{"formula": "Ir3InGa2", "sg": "P4/mmm", "xc": "DFT (r2SCAN)", "K0 [GPa]": 224}
{"formula": "LiBaGaSb2", "sg": "I-4m2", "xc": "r2SCAN+rVV10", "average QTAIM charge of Li [e]": 0.86, "average QTAIM charge of Ba [e]": 1.34, "average QTAIM charge of Ga [e]": 0.19, "average QTAIM charge of Sb [e]": -1.20}
{"formula": "Mg2PtGe", "sg": "P21/m", "xc": "DFT (r2SCAN)", "small-sphere absorption in water over the 400–700 nm range [μm²/μm³]": 18, "small-sphere absorption in water over the 700–1350 nm range [μm²/μm³]": 6.7}
{"formula": "Ti6CuSe2", "sg": "P-62m", "xc": "DFT (r2SCAN)", "D(EF) [per eV per atom]": 0.54}